r2SCANh run on barium holmium copper oxide (Ba₇HoCu₁₆O₁₆) in I-42m (remark: 4f moments left out) finished: magnetization M = 0.00 μ_B/atom
r2SCAN+rVV10 run on Zn₃Se₂S in Cc finished: magnetization M = 0.00 μ_B/atom
DFT (r2SCAN) run on intermetallic ScCu₅ in F-43m finished: magnetization M = 0.00 μ_B/atom
DFT (r2SCAN) run on magnesium cobalt germanide (MgCoGe) in P4/nmm (remark: the magnetic order is undecided) finished: magnetization M = 0.00 μ_B/atom